Computed values

the reaction HF* → F* + H* on Al-terminated θ-CuAl2(001) precovered with 10.9 F per nm², 1.46 nm² cell / r2SCAN+rVV10//rev-vdW-DF2 (remark: not checked against measurements; the surface itself rearranges; the layer rearranges into a lower form than its reference; the layer has a lower arrangement that the search missed; the search may have missed a lower arrangement of the layer; may include a further rebuilding of the surface) / ΔE of reaction with adsorbates at infinite separation: -2.74 eV
gas-phase dissociative ionization e⁻ + As(OMe)2 → As(OMe) + OCH3⁺ (rearranged) + 2 e⁻ / CCSD(T)//ωB97X-D3(BJ) (remark: not checked against measurements) / thermochemical threshold at 0 K: 10.20 eV
beta-gallium oxide [C2/m, No. 12], beryllium substituting for gallium (BeGa), 1 × 10²⁰ defects per cm³ on tetrahedral gallium sites, each of charge -1, excluding scattering by free electrons and holes / PBEsol (partly with r2SCAN force constants) + T-matrix and Boltzmann transport (remark: the same calculation in r2SCAN missed its lab check on dopants that give free carriers; the change in the bonds probably reaches beyond the atoms calculated) / mean phonon-defect scattering rate τ⁻¹ at 1.5 THz from the mass perturbation VM alone: 0.32 ns⁻¹ / mean phonon-defect scattering rate τ⁻¹ at 2 THz from the mass perturbation VM alone: 1.1 ns⁻¹ / mean phonon-defect scattering rate τ⁻¹ at 3 THz from the mass perturbation VM alone: 5.3 ns⁻¹ / mean phonon-defect scattering rate τ⁻¹ at 4 THz from the mass perturbation VM alone: 20 ns⁻¹ / mean phonon-defect scattering rate τ⁻¹ at 6 THz from the mass perturbation VM alone: 48 ns⁻¹
4H-SiC (P63mc) doped with aluminum to 1.0×10²¹ cm⁻³ (2.08% of the silicon sites), neutral dopant in a periodic supercell, hexagonal site with 4 C neighbors, undoped r2SCAN lattice parameters, 3m site symmetry, without SOC / LAK on r2SCAN geometries (remark: not checked against measurements; another form is close in energy, and other methods may prefer it) / p/NA: 1
amorphous HfO2 on an amorphous InGa3Zn2O8 substrate, model's 14 Hf atoms bonded to seven O in the amorphous HfO2 in a stack / PBEsol on HSE06 geometries (remark: atoms' shifts narrowly missed their lab check; one small model of the interface; the frozen core made Hf's shifts 21% too large in test molecules) / avg. initial-state Hf 4f CLS vs. mean BE in the a-HfO2 interior: -0.01 eV / minimum Hf 4f binding-energy shift in the initial-state approximation, referenced to the mean line inside the amorphous HfO2 layer: -0.49 eV / highest initial-state contribution to the hafnium 4f binding-energy shift relative to the mean line inside the a-HfO2: 0.30 eV
Ge-doped polar orthorhombic Hf0.5Zr0.5O2 (Pca2₁) with Ge on 6.25% of cation sites, (111) epitaxial film, biaxial strain of -2%, alloy modelled by one Hf15Zr15Ge2O64 SQS, spatially uniform switching where the spacer layers turn polar and the polar layers turn into spacers / r2SCAN+rVV10 / volume per cation site at the transition state: 33.18 Å3 / calculated electronic band gap (at the transition state): 4.62 eV
clean Co(0001), MoCl5 adsorbed on a full inhibitor layer of (dimethylamino)trimethylsilane (bound by SiMe3(NMe2) → SiC5H14N* + ½ H2; 2.0 per nm²), supercell area 1.47 nm², p_gas = 10 Pa / transition-state theory on rev-vdW-DF2//r2SCAN+rVV10 (remark: not checked against measurements; the inhibitors move aside, over an unknown barrier; with estimated vibrations) / log10 θeq of the intact molecule at 400 °C, neglecting reactions: 0.0
the reaction Ta((CH3)3CNH)(NH2)* → Ta((CH3)3CN)(NH2)* + H* on N-terminated ε-TaN(10-11) / rev-vdW-DF2 (remark: this method puts whole depositions too far uphill) / ΔE of reaction with adsorbates at infinite separation: -1.09 eV
sapphire (alumina), carbon substituting for oxygen (CO), charge -2, atom: Al with 3 O at 1.79 to 1.85 Å and 1 C at 1.98 Å, part of the defect / r2SCAN ΔSCF (remark: such values missed their lab check, which had only other elements) / Al 2p core-level binding energy shift from the defect-free crystal: -1.54 eV / initial-state component of the aluminum 2p XPS chemical shift, referenced to the defect-free host: -1.29 eV / ΔEB(Al 2p) due to final-state effects (vs. the pristine host): -0.25 eV
α-cristobalite SiO2(101) with 2.4 OSiMe3 and 2.4 OH per nm², intact adsorbed AlMe2(OiPr), coverage 0.61 per nm² / r2SCAN on r2SCAN+rVV10 geometries (remark: one of several forms of this termination) / vacuum level with the adsorbate relative to that of the adsorbate-free surface: 0.38 eV
a rearranged form of amorphous Ta2O5 with OH, after adsorbing 1.6 HF per nm², 1.27 nm² cell / r2SCAN+rVV10 (remark: one patch of a glass that a learned potential made) / Q_Bader (mean) of added F bound to 1 Ta: -0.70 e / ⟨d(F–Ta)⟩ for added F bonded to 1 Ta: 1.912 angstrom
reaction Ti(N(CH3)2)2Cl2* + H* → Ti(N(CH3)2)Cl2* + HN(CH3)2* on Al-terminated γ-TiAl(110) / harmonic transition-state theory on RPBE//rev-vdW-DF2 / 200 °C forward rate constant per site at unit coverages, log10(k/s⁻¹): 0.4 / 300 °C forward rate constant per site at unit coverages, log10(k/s⁻¹): 3.0 / 400 °C forward rate constant per site at unit coverages, log10(k/s⁻¹): 4.8 / log10 of the reverse rate coefficient in s⁻¹ per surface site at 300 °C, for unit coverages of the reacting species: 0.7
bare TiN(100) slab, reaction Ta(NMe2)5 → C10H29N5Ta* + H* (by C-H scission, with the H going to the surface's N; Ta(NMe2)5 = pentakis(dimethylamido)tantalum), supercell area 1.16 nm², p_gas = 10 Pa / transition-state theory on optB88-vdW//r2SCAN+rVV10 (remark: r2SCAN+rVV10 missed its lab check on sticking probabilities; crowded by its periodic images; with estimated vibrations) / log10 of the first-order rate constant for reaction of the adsorbed species, in s⁻¹, at 250 °C: 5.0
the Al vacancy on Al/Ni-terminated CsCl-type NiAl(211), ideal cut / RPBE (remark: the same calculation in r2SCAN missed its lab check on pure metals' adatoms; a lower path may exist) / energy barrier to migration at right angles to [01-1]: 1.72 eV / diffusion activation energy Q = E_f + Em across [01-1], stoichiometric crystal at 300 °C: 2.23 eV
bare Cu(111), ordered monolayer of the phosphonic acid C12H24F3O3P (R-PO(OH)2 → RPO3H* + ½ H2, R = 12,12,12-trifluorododecyl), 4.55 molecules per nm², 1 per cell / rev-vdW-DF2 (remark: not checked against measurements) / monolayer formation energy per molecule from the uncoated substrate and the vapor (negative values favorable): -2.27 eV / area-normalised energy of reaction between the uncoated substrate and the vapour (negative when exothermic): -10.3 eV/nm² / work function Φ of the uncoated substrate: 5.08 eV
gas-phase reaction Y(SiH3)3 → Y(SiH3)2 + SiH3 / ωB97M-V//PBE0-D3(BJ) (remark: not checked against measurements) / bond strength as the dissociation enthalpy at T = 298 K: 239.7 kJ/mol / Gibbs free energy of reaction at 298 K and 1 bar: 203 kJ/mol / Gibbs free energy of reaction at 500 K and 1 bar: 175 kJ/mol / Gibbs free energy of reaction at 700 K and 1 bar: 149 kJ/mol
an isolated pair of neutral I and Au atoms, lowest electronic state found, positive if the Au end is positive / scalar-relativistic r2SCAN / dipole moment function μ(R) at R = 0.9 Å: -1.98 D / dipole moment function μ(R) at R = 1 Å: -1.87 D / dipole moment function μ(R) at R = 1.1 Å: -1.37 D / dipole moment function μ(R) at R = 1.2 Å: -0.31 D / dipole moment function μ(R) at R = 1.3 Å: 0.54 D / dipole moment function μ(R) at R = 1.4 Å: 1.12 D
reaction Me-amd* → CH3NC(CH3)NCH2* + H* on Al/Sc-terminated Al3Sc(111), Me-amd: N,N'-dimethylacetamidinate / optB88-vdW//rev-vdW-DF2 (remark: the same calculation in rev-vdW-DF2 missed its lab check) / activation energy from the adsorbed reactant: 1.05 eV
conversion of the ring species cyclo[C(CH2)CHCHCHCH]* to cyclo[C(CH)CHCHCHCH]* with release of H* onto Ru(0001) / RPBE//rev-vdW-DF2 / activation energy from the adsorbed reactant: 0.84 eV / energy of the activated complex relative to the reactant in the gas phase: -1.20 eV
amorphous In-Ga-Zn-O (In:Ga:Zn = 5:1:6), O atom (bonded to 1 In and 3 Zn at 1.93 to 2.10 Å), pristine structure from quench run 1 / r²SCAN (remark: such values missed their lab check; a learned potential made the glass) / C_Q(¹⁷O): 2.38 MHz / quadrupolar asymmetry parameter ηQ: 0.87
MgF2(110), reaction Mg* + NH3(g) → Mg(NH3)* at a top Mg atom (originally bonded to 5 F), 1.58 nm² cell / HSE06-D3(BJ)//r2SCAN+rVV10 (remark: not checked against measurements) / ligand-uptake reaction energy: -1.37 eV
freestanding (001)-oriented tetragonal Hf0.5Zr0.5O2 (P42/nmc) thin film with a thickness of 6 cation layers, clean film at a biaxial strain of -1.5%, Hf planes alternating with Zr planes, indexed to a 3.6 × 3.6 × 5.2 Å bulk cell / one-shot HSE06 on r2SCAN+rVV10 orbitals and geometries (remark: not checked against measurements) / surface energy (mean of both faces, relative to the equally strained crystal): 1.27 J m-2 / formation energy from unstrained monoclinic (P21/c) bulk: 478.8 meV per cation / relative energy of the identically strained bulk counterpart (unstrained monoclinic P21/c bulk taken as zero): 151.0 meV per cation
O vacancy plus 2 H near the a-SiO2/a-InGaZnO4 heterointerface, model 2, z = 6.6 Å into amorphous InGaZnO4, with z = 0 at interface 1 / r²SCAN (remark: one site in one model; a nearby site is lower; a lower state of another sort isn't counted; a lower structure may be missing; the passivant doesn't stay bonded at the defect; includes a wider rearrangement of the stack; an unsure charge correction; not checked against measurements) / binding energy against dissociation into 2 free H atoms (positive = bound), at EF = EV of amorphous InGaZnO4: 11.82 eV / total energy gain from adding 2 free H atoms, with the Fermi level in the middle of the gap of amorphous InGaZnO4: 10.31 eV
electron-attachment-induced O2CH loss from gas-phase Fe(O2CH)2 giving Fe(O2CH)⁻ / ωB97M-V//ωB97X-D3(BJ) (remark: not checked against measurements) / thermochemical threshold at 0 K: 3.96 eV
gallium nitride [F-43m, No. 216], coherent twin boundary on (111), rotation twin, repeat distance 34 Å along the normal / HSE06 on r2SCAN geometries (remark: not checked against measurements; a shift away from the gap comes only from the repetition) / calculated narrowing of the energy gap Eg: -0.006 eV / valence band maximum relative to that of the perfect crystal: 0.007 eV / CBM shift relative to the perfect crystal: 0.013 eV
dissociation of adsorbed SiClI2 into adsorbed SiI2 and Cl on the Co/Si-terminated CoSi2(110) surface / harmonic transition-state theory on optB88-vdW//rev-vdW-DF2 (remark: the same calculation in rev-vdW-DF2 missed its lab check on barriers) / 200 °C forward rate constant, log10(k/s⁻¹): 8.5 / 300 °C forward rate constant, log10(k/s⁻¹): 9.2 / 400 °C forward rate constant, log10(k/s⁻¹): 9.7
third transition state in the aqueous oxidation of the Ge-Si bond of Ge(OSiH3)3-SiH3 (a cluster model of SiGe under its native oxide) by H2O2, 3 further explicit waters, etchant at 1 mol/L, multistep oxidation; at this point: Ge-O forms, O-O breaks and H transfer / B3LYP-D4/C-PCM / Ge–Si distance to the leaving group: 3.047 angstrom / absolute value of the imaginary frequency: 386 cm-1 / r(Ge–O, forming): 2.445 angstrom / attack angle relative to the bond to the leaving group: 34 degrees
gas-phase dissociation AsH2(NEtMe) → AsH2 + NEtMe / B2GP-PLYP-D3(BJ)//ωB97X-D3(BJ) (remark: not checked against measurements) / BDE at 0 K: 2.24 eV
Sn_In-H complex near the a-HfO2/a-In3GaZn2O8 interface, z = 3.1 Å into amorphous In3GaZn2O8, with z = 0 at interface 1 / r²SCAN (remark: one site in one model; not checked against measurements) / hydrogen binding energy with respect to interstitial H 6.3 Å into amorphous In3GaZn2O8 (positive = bound), Fermi level at the valence-band maximum of amorphous In3GaZn2O8: -0.20 eV / binding energy relative to interstitial H 6.3 Å into amorphous In3GaZn2O8, bound positive, midgap Fermi level of amorphous In3GaZn2O8: -0.20 eV / EB, positive when bound, relative to interstitial H 6.3 Å deep in amorphous In3GaZn2O8, EF = E_CBM of amorphous In3GaZn2O8: -0.20 eV
H2S adsorbed on bare RuAl(110), coverage 1.00 per nm², intact / r2SCAN+rVV10 (remark: this method missed its lab check; at best metastable, as a reacted form is lower in r2SCAN+rVV10) / E_slab+ads − E_slab − E_ads,free: -1.31 eV
gas-phase reaction e + SeI3 → SeI2 + I⁺ + 2e / PBE0-D3(BJ)//ωB97X-D3(BJ) (remark: not checked against measurements) / thermochemical threshold at 0 K: 10.94 eV
initially bare Mo(110), after adsorbing 7.2 H per nm², reaction H(g) → H(surface), 0.84 nm² cell / r2SCAN+rVV10 (remark: this method missed its lab check) / avg. reaction energy, zero to current coverage: -3.18 eV